Simulation summary

Li2PdAg2 in R-3m | DFT-r2SCAN | calculated band gap 0.00 eV
N₄Nb₂Ta in P4/mmm | DFT-r2SCAN | least plasma energy over polarisations 7.18 eV | ratio of the second-greatest to the greatest of the three principal plasma energies 0.96 | share of sunlight that a flat surface absorbs 36 % | transmittance of daylight through a film 10 nm thick 33 % | plasmonic quality −ε1/ε2 at 633 nm 0.00 | reflectance at 633 nm 25 %
Co₃Ge₃RhSn₃Te₆ in R3 | DFT-r2SCAN | volume 22.8 Å³ per atom
Ge₂O₅Sr in Pnma | DFT-r2SCAN | shear modulus 25 GPa | Young's modulus 63 GPa
BeHgTe₂ in I4̄2d, carriers: holes | a model fitted to full electron-phonon transport (PBEsol, on bands fitted to HSE06's, with spin-orbit coupling) | best power factor with holes, as a mean over directions, by a model fitted to full matrix elements 17 μW/(cm K²)
AsPSi₂ in P6̄m2 | rev-vdW-DF2 | net magnetic moment 0.00 μB per atom
Cs₃GeK (411) surface in I4̄3m | DFT-r2SCAN | surface energy 0.10 J/m²
O₂SbTl in C2/c | r2SCAN+rVV10 | volume 19.9 Å³ per atom
Al₂Li₁₅N₂ in P3m1 | DFT-r2SCAN | shear modulus 11 GPa | Young's modulus 29 GPa
GeNiO₃ in R3̄ | DFT-r2SCAN | bulk modulus 218 GPa
CsK7Br2 in R-3m | DFT-r2SCAN | resistivity at 300 K 10.2 μΩ cm
F₄K₂MoO₂ in Cm | DFT-HSE06 | calculated band gap 5.15 eV
F₆FeKLiRb in F4̄3m | r2SCAN, at 300 K with vibrations | volume at 300 K with vibrations by r2SCAN 13.76 Å³ per atom
Be₄CdTe₅ in I4̄m2 | DFT-HSE06 | calculated band gap 2.48 eV
α-Al₂O₃ in R3̄c | DFT-r2SCAN | lattice thermal conductivity along a at 300 K by the Boltzmann equation in r2SCAN 34.67 W/(m K) | lattice thermal conductivity along b at 300 K by the Boltzmann equation in r2SCAN 34.67 W/(m K) | lattice thermal conductivity along c at 300 K by the Boltzmann equation in r2SCAN 38.19 W/(m K) | free path beyond which half of the heat is carried at 300 K by the Boltzmann equation in r2SCAN 49.4 nm | mean lattice thermal conductivity with one isotope of each element at 300 K by the Boltzmann equation in r2SCAN 35.90 W/(m K) | share of the heat-carrying phonons' scattering that is by four-phonon collisions at 300 K by the Boltzmann equation in r2SCAN 3.0 % [measured: thermal conductivity 0.3 W/(cm K) (corundum, in the basal plane, 298 K), thermal conductivity 35 W/(m K) (α (sapphire), single crystal, along c)]
antiperovskite AuK₃O, temperature: 900, bands: hse06, carriers: holes, doping: 19 | r2SCAN's bands fitted to HSE06's (with spin-orbit coupling) | band gap of the bands used, in HSE06 with spin-orbit coupling 1.41 eV